Calculations on RuPt3 (P4/mmm, no. 123) with r²SCAN yield a net magnetic moment μ of 0.00 μB/atom. Calculations on KCu2MnCl8 (P-1, no. 2) with r²SCAN+U+rVV10 yield a net magnetic moment μ of 0.00 μB/atom. Calculations on Mg2Nb2MoO8 (C2/c) with r²SCAN+U yield a net magnetic moment μ of 0.08 μB/atom. Calculations on Fr2Fe3F8 (C2/m, no. 12) with r²SCAN+U yield a net magnetic moment μ of 0.92 μB/atom. Calculations on LiCdNp2O8 (C2/m, no. 12) with r²SCAN yield a net magnetic moment μ of 0.08 μB/atom. Calculations on MnAm2O2Se2 (P-4m2, no. 115) with r²SCAN yield a net magnetic moment μ of 0.00 μB/atom. Calculations on Ti3Pt2Ga3 (P-62m, no. 189) with r²SCAN yield a net magnetic moment μ of 0.04 μB/atom. With r²SCAN, we obtain for Mn2CuSb3 (P-4m2, no. 115) a net magnetic moment μ of 0.00 μB/atom.